According to DFT-r2SCAN, La8In2Sn (space group Immm) has a theoretical band gap of 0.00 eV.